Computed values

We ran rVV10 on a slab cut parallel to the (001) plane of Co (approximately 10 Å thick) and found that its magnetization M is 1.7 μB/atom.

When a neutral vacancy on the Ba sublattice (V_Ba) in CsBaSb4 (#6) (36-atom host supercell, chemical potentials taken from the elemental phases) is calculated with LDA (remark: doubtful: it includes the strain energy of another functional's geometry), the ΔEf is 4.0 eV.

When a EuTe(001) slab (#225) (9.6 Å thick film) is calculated with PBEsol, the surface formation energy is 0.4 J m⁻².

When ordered Mg0.25Zn0.75Se (#215) is calculated with WC, the mean atomic volume is 23 Å^3/atom.